Simulation summary

HfZrO4 (P-4m2) | WC | electron band mass 0.87 m0
GeSi₃O₈ (C2/m) | DFT-PBE | electron band mass 0.43 m0
CsSb₂Se₄ (P1̄), +1% biaxial strain in the (001) plane | DFT-PBEsol (remark: doubtful) | electron band mass 0.57 m0
YScInN3 (P3m1) | AM05 | electron band mass 0.47 m0
TiHfY₂O₇ (Cm), at 10 GPa | DFT (r2SCAN) (remark: doubtful) | electron band mass 3.00 m0
AlGa₂InS₄ (P3m1) | PBE+D3(BJ) | electron band mass 0.66 m0
AlGa₂N₃ (P3m1) | GLLB-SC | electron band mass 0.25 m0
CuPt-ordered AlGaAs₂ | WC | electron band mass 0.06 m0
rock-salt BaO (Fm3̄m), at 4 GPa | DFT-PBEsol | electron band mass 0.46 m0; vs expt.: BaO (phase not stated) at ambient pressure: electron mass = 0.59 m_e (600 K, Hall mobility)
B₄N₃P (R3̄m), +4.5% shear strain between [1-100] and [11-20] | DFT (LDA) | electron band mass 0.67 m0
In₃AlN₄ (Cm), -1.5% biaxial strain in the (010) plane | DFT (LDA) | electron band mass 0.10 m0
Ba3SnTi2O9 (P4/mmm) | optB88-vdW | electron band mass 0.67 m0
Y2Sc5AlN8 (C222) | SCAN | electron band mass 0.26 m0
BaSrZr2O6 (Amm2) | DFT-PBE | electron band mass 0.53 m0
Ti₃ZrO₈ (C222), -1% uniaxial strain along [001] | DFT-PBE | electron band mass 0.69 m0
WNiPb₂O₆ (Fm3̄m), -1% uniaxial strain along [001] | DFT-PBEsol (remark: doubtful) | electron band mass 0.70 m0
Pb2BiTaO6 (Amm2), -0.5% biaxial strain in the (001) plane | DFT-PBEsol | electron band mass 0.52 m0
ScAlIn2O6 (R3), +2.4% biaxial strain in the (10-10) plane, other dimensions held | DFT (r2SCAN) | electron band mass 0.33 m0
Mo₃WTe₈ (Pmm2) | rev-vdW-DF2 (remark: doubtful) | electron band mass 0.49 m0
SnZn₂SiO₆ (R3) | DFT-PBEsol | electron band mass 0.25 m0
AlInSb₂ (Cm), -1% uniaxial strain along [001] | DFT-PBEsol | electron band mass 0.06 m0
Ge2SeTe, sheet | GLLB-SC | electron band mass 0.56 m0
Sn3GeSi2N8 (Imm2) | DFT-PBEsol | electron band mass 0.19 m0
ZrHfCaBaO₆ (Pmmm) | DFT-PBEsol | electron band mass 0.48 m0